Calculated properties

When Rh(001) on HfO2(101) (tetragonal zirconia structure) is calculated with r2SCAN+rVV10 with HSE06 band edges, the n-type SBH is 2.88 eV.
When P4/mmm MnPd(101) on Pmc21 AlInN2(010) [wurtzite (10-10)] is calculated with r2SCAN+rVV10 with HSE06 band edges (remark: this method failed a lab check: a barrier's change between two metals on one substrate), the n-type SBH is 0.83 eV and the p-type SBH is 1.69 eV.
When TaNi2Ga on GaN(000-1) is calculated with r2SCAN with HSE06 band edges (remark: this method failed its lab check), the n-type SBH is 0.77 eV and the p-type SBH is 2.38 eV.
We ran r2SCAN+rVV10 with HSE06 band edges on Fm-3m TiC(100) on C2/m AlNbO4(001) (remark: this method failed a lab check: a barrier's change between two metals on one substrate) and found that its n-type SBH is 1.45 eV and its p-type SBH is 3.67 eV.
When tetragonal TeO2(101) contacted by pyrite-type PdSb2(100) is calculated with r2SCAN+rVV10 with HSE06 band edges (remark: this method failed a lab check: a barrier's change between two metals on one substrate), the n-type SBH is 1.56 eV and the p-type SBH is 2.56 eV.
We ran r2SCAN with HSE06 band edges on the InAs(100)/LaSn3 interface (remark: this method failed its lab check) and found that its n-type SBH is -0.83 eV and its p-type SBH is 1.08 eV.
When the ZnO(10-10)/Pt7Cu interface is calculated with r2SCAN with HSE06 band edges (remark: this method failed its lab check), the n-type SBH is 0.49 eV and the p-type SBH is 2.01 eV.
When trigonal SnS2(0001) contacted by Chevrel-phase Mo3Te4(11-20) is calculated with r2SCAN+rVV10 with HSE06 band edges (remark: this method failed a lab check: a barrier's change between two metals on one substrate), the n-type SBH is 0.46 eV and the p-type SBH is 1.82 eV.
When orthorhombic Ca2SiO4(010) contacted by tetragonal TaO2(100) is calculated with r2SCAN+rVV10 with HSE06 band edges (remark: this method failed a lab check: a barrier's change between two metals on one substrate), the n-type SBH is 1.76 eV and the p-type SBH is 4.17 eV.
We ran r2SCAN with HSE06 band edges on the c-BN(001)/HfSi2 interface (remark: this method failed its lab check) and found that its n-type SBH is 4.20 eV and its p-type SBH is 1.58 eV.
When Ag(001) on Sn-ended CaSnO3(010) (orthorhombic perovskite structure) is calculated with r2SCAN+rVV10 with HSE06 band edges, the n-type SBH is 1.32 eV.
When cubic Ho2O3(100) contacted by tetragonal NbAs(001) is calculated with r2SCAN+rVV10 with HSE06 band edges (remark: this method failed a lab check: a barrier's change between two metals on one substrate; 4f levels left out), the n-type SBH is 1.93 eV and the p-type SBH is 3.61 eV.
When the InAs(100)/Re interface is calculated with r2SCAN with HSE06 band edges (remark: this method failed a lab check: a barrier's change between two contacts on one III–V crystal; this method failed a lab check: a barrier's change between two nitrides or other such compounds on Si or Ge), the n-type SBH is -0.32 eV and the p-type SBH is 0.57 eV.
When a Si3Ge channel with an amorphous ErNbO4 dielectric is calculated with r2SCAN with hybrid band edges (remark: a learned potential made the glass; this method failed its lab check; 4f levels left out), the ΔE_c (insulator relative to the semiconductor) is 0.683 eV and the ΔE_v (semiconductor relative to the insulator) is 3.765 eV.
When SnSe monolayer in contact with PdTe2 is calculated with r2SCAN+rVV10 with HSE06 band edges (remark: this method failed a lab check: a barrier's change between two contacts, against spectra), the n-type SBH is 1.099 eV and the p-type SBH is 0.446 eV.
When V3Pt on GaSb(110) is calculated with r2SCAN with HSE06 band edges (remark: this method failed its lab check), the n-type SBH is 0.20 eV and the p-type SBH is 0.34 eV.